Simulation summary

DFT-HSE06 run on triclinic Sn3SbBi3 (P-1, No. 2), Bi_{i}^0, supercell size: 28 atoms, reference: pure elements (remark: doubtful: it includes the strain energy of another functional's geometry) finished: defect formation enthalpy ΔHf = 1.74 eV
DFT-HSE06 run on tetragonal ZrRh2Cu (P4/mmm, No. 123), V_{Rh}^0, supercell size: 32 atoms, reference: pure elements (remark: doubtful: it includes the strain energy of another functional's geometry) finished: defect formation enthalpy ΔHf = 2.01 eV
DFT-HSE06 run on monoclinic GeSi2C3 (Cm, No. 8), Ge_{C}^0 (site 1 of 3), supercell size: 54 atoms, reference: pure elements finished: defect formation enthalpy ΔHf = 1.93 eV
SevenNet-l3i5 (machine-learned potential) run on hexagonal lutetium trihydride, V_{H}^0 (next to 6 H and 3 Lu), 24-atom host supercell, H-rich regime finished: defect formation enthalpy ΔHf = 0.75 eV
rev-vdW-DF2 run on CaY2HfP4 (P2/m), neutral Hf-on-Y antisite (site 1 of 2), 32-atom cell, from the pure elements (remark: doubtful: it includes the strain energy of another functional's geometry) finished: defect formation enthalpy ΔHf = 1.28 eV
PET-MAD-S 1.6 (machine-learned potential) run on trigonal Ga3Al5N7P (P3m1, No. 156), P_{Ga}^0 (site 3 of 3), supercell size: 48 atoms, reference: pure elements (remark: doubtful) finished: defect formation enthalpy ΔHf = 2.89 eV
PET-OMat-S (machine-learned potential) run on tetragonal WRhPt14 (P4/mmm, No. 123), Rh_{Pt}^0 (site 5 of 5), supercell size: 32 atoms, reference: pure elements finished: defect formation enthalpy ΔHf = -0.04 eV
DFT-r2SCAN run on Sc4SnC2Se (P-6m2), neutral C vacancy, 32-atom cell, from the pure elements finished: defect formation enthalpy ΔHf = 2.12 eV
DFT-PBEsol run on trigonal NbW3MoC5 (P3m1, No. 156), V_{Mo}^0, supercell size: 40 atoms, reference: pure elements finished: defect formation enthalpy ΔHf = 6.30 eV
DFT-r2SCAN run on tetragonal MgMnRh2 (P4/mmm, No. 123), Mn_{Rh}^0, supercell size: 32 atoms, reference: pure elements finished: defect formation enthalpy ΔHf = 0.51 eV
DFT-PBEsol run on cubic PtAg7 (Fm-3m, No. 225), V_{Pt}^0, 32-atom host supercell, Pt-rich regime finished: defect formation enthalpy ΔHf = 1.48 eV
DFT-r2SCAN run on trigonal Cr3NbTi2N6 (P3m1, No. 156), N_{i}^0, supercell size: 48 atoms, reference: pure elements finished: defect formation enthalpy ΔHf = 4.57 eV
DFT-PBEsol run on tetragonal TiPt6Sn (P4/mmm, No. 123), Pt_{Sn}^0, supercell size: 32 atoms, reference: pure elements finished: defect formation enthalpy ΔHf = 1.49 eV
DFT-HSE06 run on monoclinic tungsten tetrachloride (C2/m, No. 12), V_{Cl}^0 (site 2 of 3), 40-atom host supercell, Cl-rich regime (remark: doubtful: it includes the strain energy of another functional's geometry) finished: defect formation enthalpy ΔHf = 2.76 eV
DFT-HSE06 run on tetragonal Al4PAsSb2 (I-4, No. 82), V_{Sb}^0 (site 2 of 2), supercell size: 40 atoms, reference: pure elements (remark: doubtful: it includes the strain energy of another functional's geometry) finished: defect formation enthalpy ΔHf = 4.32 eV
r2SCAN+SOC run on orthorhombic TaNb2W4Mo (Pmmm, No. 47), V_{Ta}^0, supercell size: 32 atoms, reference: pure elements finished: defect formation enthalpy ΔHf = 3.84 eV
DFT-r2SCAN run on trigonal Nb10Si6C (P-31m, No. 162), V_{Nb}^0 (site 2 of 3), supercell size: 34 atoms, reference: pure elements finished: defect formation enthalpy ΔHf = 1.87 eV
DFT-HSE06 run on La2Pd3Zn6 (P31m), neutral La vacancy, 33-atom cell, from the pure elements (remark: doubtful: it includes the strain energy of another functional's geometry) finished: defect formation enthalpy ΔHf = 3.45 eV
PET-MAD-S 1.6 (machine-learned potential) run on orthorhombic ordered Si0.5Ge0.375Sn0.125 (Amm2, No. 38), V_{Si}^0 (next to 2 Ge, 1 Si and 1 Sn), supercell size: 32 atoms, reference: pure elements finished: defect formation enthalpy ΔHf = 1.77 eV
DFT-r2SCAN run on tetragonal ordered Sn0.1Ge0.3Si0.6 (I-4m2, No. 119), Ge_{i}^0, supercell size: 30 atoms, reference: pure elements finished: defect formation enthalpy ΔHf = 3.91 eV
DFT-HSE06 run on rhombohedral Ca2Rh3Zn (R-3m, No. 166), V_{Zn}^0, supercell size: 24 atoms, reference: pure elements (remark: doubtful: it includes the strain energy of another functional's geometry) finished: defect formation enthalpy ΔHf = 2.44 eV
DFT-r2SCAN run on orthorhombic CuAsSe (Pnma, No. 62), V_{Cu}^0, supercell size: 24 atoms, reference: pure elements finished: defect formation enthalpy ΔHf = 0.32 eV
DFT-r2SCAN run on pyrite-type palladium pernitride, V_{N}^0, 48-atom host supercell, Pd-rich regime (remark: doubtful) finished: defect formation enthalpy ΔHf = 2.99 eV
OFR2 run on Ga6P4SbAs (C222), neutral P-on-Ga antisite (next to 4 P), 48-atom cell, from the pure elements (remark: doubtful: it includes the strain energy of another functional's geometry) finished: defect formation enthalpy ΔHf = 2.69 eV